Computed values

trigonal intermetallic RbTlZn₂Bi₂ in P3̄m1, no. 164 by GGA-PBEsol => D_calc 7.321 g/cm^3, mean NN distance 3.012 angstrom, lattice parameter along the a axis 4.685 angstrom, unit-cell parameter c 10.01 angstrom, mean distance d_avg of the 3 nearest atoms from the Bi site 2.725 angstrom
tetragonal yttrium scandium indium arsenide (Y₂ScInAs₄) in I4̄m2, no. 119 by r²SCAN => D_calc 5.612 g/cm^3, mean NN distance 2.829 angstrom, lattice parameter along the a axis 5.737 angstrom, unit-cell parameter c 11.46 angstrom, mean distance d_avg of the 6 nearest atoms from the As site 2.868 angstrom
yttrium ruthenate pyrochlore, (001) in-plane biaxial strain of -1% by r²SCAN => D_calc 6.297 g/cm^3, mean NN distance 2.049 angstrom, shortest O–X distance (X in the first shell) 1.994 angstrom, longest O–neighbour distance in the first coordination sphere 2.192 angstrom, strain along the (001) plane normal 0.874 %
tetragonal GaAl₂Sb₂As in I4mm, no. 107 by r²SCAN => D_calc 5.566 g/cm^3, mean NN distance 2.707 angstrom, lattice parameter along the a axis 3.948 angstrom, unit-cell parameter c 16.92 angstrom, mean distance d_avg of the 6 nearest atoms from the Sb site 2.840 angstrom
tetragonal ruthenium tungsten oxide (RuWO₄) in I4₁md, no. 109 by r²SCAN => D_calc 8.783 g/cm^3, mean NN distance 1.933 angstrom, lattice parameter along the a axis 6.773 angstrom, unit-cell parameter c 5.751 angstrom, mean distance d_avg of the 6 nearest atoms from the Ru site 2.030 angstrom
rhombohedral BiCdSeS in R3m, no. 160 by r²SCAN => D_calc 7.194 g/cm^3, mean NN distance 2.890 angstrom, lattice parameter along the a axis 4.173 angstrom, unit-cell parameter c 19.86 angstrom, mean distance d_avg of the 6 nearest atoms from the Cd site 2.900 angstrom
CoNiAl2 in P21/m by r²SCAN => D_calc 5.921 g/cm^3, mean NN distance 2.426 angstrom, lattice parameter along the a axis 5.034 angstrom, unit-cell edge length b 2.666 angstrom, unit-cell parameter c 7.172 angstrom, lattice angle β of the conventional cell 90.20 °
C6HCl2N3O6 in C2 by HSE06+D3 => D_calc 1.886 g/cm^3, mean NN distance 1.302 angstrom, lattice parameter along the a axis 10.12 angstrom, unit-cell edge length b 8.001 angstrom, unit-cell parameter c 6.208 angstrom, lattice angle β of the conventional cell 98.79 °
CoAuSn6 in R-3 by r²SCAN => D_calc 8.372 g/cm^3, mean NN distance 2.536 angstrom, lattice parameter along the a axis 6.372 angstrom, unit-cell parameter c 16.39 angstrom, mean distance d_avg of the 6 nearest atoms from the Co site 2.493 angstrom
rhombohedral Hg₄SSe₂Te in R3m, no. 160 by r²SCAN => D_calc 7.700 g/cm^3, mean NN distance 2.658 angstrom, lattice parameter along the a axis 4.401 angstrom, unit-cell parameter c 43.19 angstrom, mean distance d_avg of the 4 nearest atoms from the Hg site 2.700 angstrom
orthorhombic InGa₄As₂Sb₃ in Imm2, no. 44 by r²SCAN => D_calc 5.489 g/cm^3, mean NN distance 2.546 angstrom, lattice parameter along the a axis 4.262 angstrom, unit-cell edge length b 21.36 angstrom, unit-cell parameter c 6.039 angstrom, mean distance d_avg of the 4 nearest atoms from the In site 2.716 angstrom
orthorhombic cadmium zinc selenide (CdZnSe₂) in Amm2, no. 38 by r²SCAN => D_calc 6.132 g/cm^3, mean NN distance 2.543 angstrom, lattice parameter along the a axis 5.196 angstrom, unit-cell edge length b 5.392 angstrom, unit-cell parameter c 6.491 angstrom, mean distance d_avg of the 5 nearest atoms from the Se site 2.702 angstrom
tetragonal intermetallic Zr₃Ni₄ in I4/mmm, no. 139 by r²SCAN => D_calc 7.776 g/cm^3, mean NN distance 2.643 angstrom, lattice parameter along the a axis 3.280 angstrom, unit-cell parameter c 20.19 angstrom, Zr-site bond distance averaged over the first neighbor shell 2.939 angstrom
orthorhombic intermetallic Zr₂MnCu in Immm, no. 71 by r²SCAN => D_calc 7.518 g/cm^3, mean NN distance 2.760 angstrom, lattice parameter along the a axis 6.400 angstrom, unit-cell edge length b 6.447 angstrom, unit-cell parameter c 12.89 angstrom
FeGaIn in Pmmm, spins alternating (010) planes by GGA-PBEsol => D_calc 7.918 g/cm^3, mean NN distance 2.515 angstrom
hexagonal intermetallic U₂Nb in P6/mmm, no. 191 by r²SCAN => D_calc 16.56 g/cm^3, mean NN distance 2.801 angstrom, lattice parameter along the a axis 4.821 angstrom, unit-cell parameter c 2.836 angstrom, mean distance d_avg of the 14 nearest atoms from the Nb site 3.082 angstrom
Ti3MoSe6 in R-3 by r²SCAN => D_calc 5.752 g/cm^3, mean NN distance 2.583 angstrom, lattice parameter along the a axis 6.323 angstrom, unit-cell parameter c 17.84 angstrom, Ti-site bond distance averaged over the first neighbor shell 2.626 angstrom
monoclinic potassium mercury selenide (K₂HgSe₂) in C2/m, no. 12 by r²SCAN => D_calc 3.889 g/cm^3, mean NN distance 2.793 angstrom, lattice parameter along the a axis 16.80 angstrom, unit-cell edge length b 4.804 angstrom, unit-cell parameter c 4.697 angstrom, mean distance d_avg of the 8 nearest atoms from the K site 3.631 angstrom
Nb2S5 in Pmma by r²SCAN => D_calc 3.636 g/cm^3, mean NN distance 2.394 angstrom, lattice parameter along the a axis 8.811 angstrom, unit-cell edge length b 4.734 angstrom, unit-cell parameter c 7.579 angstrom, S-site bond distance averaged over the first neighbor shell 2.421 angstrom
rhombohedral intermetallic PtNi in R3̄m, no. 166, ↑↓↑↓ spin stacking of (0001) planes by GGA-PBEsol => D_calc 16.28 g/cm^3, mean NN distance 2.597 angstrom
monoclinic calcium iron nickel silicide (CaFeNiSi₂) in C2, no. 5 by r²SCAN => D_calc 4.652 g/cm^3, mean NN distance 2.406 angstrom, lattice parameter along the a axis 5.558 angstrom, unit-cell edge length b 16.50 angstrom, unit-cell parameter c 5.652 angstrom, lattice angle β of the conventional cell 119.4 °
monoclinic TlSeO₂F in P2₁/m, no. 11 by r²SCAN => D_calc 5.655 g/cm^3, mean NN distance 1.939 angstrom, lattice parameter along the a axis 4.577 angstrom, unit-cell edge length b 6.170 angstrom, unit-cell parameter c 7.246 angstrom, lattice angle β of the conventional cell 106.4 °
monoclinic intermetallic La₂Zn₂Cu in C2/m, no. 12 by r²SCAN => D_calc 6.765 g/cm^3, mean NN distance 2.732 angstrom, lattice parameter along the a axis 10.13 angstrom, unit-cell edge length b 4.649 angstrom, unit-cell parameter c 11.02 angstrom, lattice angle β of the conventional cell 116.7 °
MnNi8Pt2Pd in Amm2 by r²SCAN => D_calc 11.68 g/cm^3, mean NN distance 2.545 angstrom, lattice parameter along the a axis 3.633 angstrom, unit-cell edge length b 5.162 angstrom, unit-cell parameter c 15.48 angstrom, mean distance d_avg of the 12 nearest atoms from the Ni site 2.574 angstrom